Calculated properties

Crystal  Case  Method  Remark  Arrhenius E$_{a}$ of the reaction from the adsorbed state at 250 °C [eV]  log k (base 10, k in s⁻¹) for the surface reaction from the adsorbed state at 250 °C  log10 k$_{r}$ (reverse reaction, k$_{r}$ in s⁻¹) at 250 °C  log10 of the reactive sticking probability at 250 °C
SiOCH, modeled as methylated amorphous SiO$_{2}$ with 2.8 Si-CH$_{3}$ and 1.4 OH per nm²  reaction O-H* + SiMe2(C2H4CF3)(NMe2) → O-SiMe2(C2H4CF3)* + HNMe2 (SiMe2(C2H4CF3)(NMe2) = (dimethylamino)dimethyl(3,3,3-trifluoropropyl)silane), 1.45 nm² supercell, gas pressure 10 Pa  transition-state theory on ωB97M-V//r²SCAN+rVV10  r2SCAN+rVV10 missed its lab check on sticking probabilities; one patch of a glass that a learned potential made; the slab may have a lower form  0.50  6.5  -1.4  -4.5